compound; space group; method; result
Y3Ag3TiSe8; R-3m; r2SCAN+rVV10; "per-atom electron population of the occupied Ag(4d) states 9.9; occupied Ag 4d band centre relative to the VBM -3.17 eV; per-atom electron population of the occupied Y(4d) states 1.8; per-atom electron population of the occupied Ti(3d) states 2.5; occupied Ti 3d band centre relative to the VBM -2.72 eV; per-atom electron population of the occupied Se(4p) states 4.7"
Nb7Ga3; C2/m; DFT-r2SCAN; "per-atom electron population of the occupied Nb(4d) states 4.2; mean energy of the filled niobium 4d states measured from the Fermi level -2.10 eV; per-atom electron population of the occupied Ga(4s) states 1.0; mean energy of the filled gallium 4s states measured from the Fermi level -7.24 eV; per-atom electron population of the occupied Ga(4p) states 2.3; mean energy of the filled gallium 4p states measured from the Fermi level -2.83 eV"